Simulation summary

According to HISS, Si substituting for C close to the interface between SiO2 and 4H-SiC(1-100) (1.0 Å inside the 4H-SiC as measured from interface 2, site with 4 bonds to Si) (remark: one site in one model; its rebonding leaves an atom further out short of a bond; the same calculation in HSE06 missed its lab check) has an E_t − E_v (+2/+1), 4H-SiC of 0.22 eV.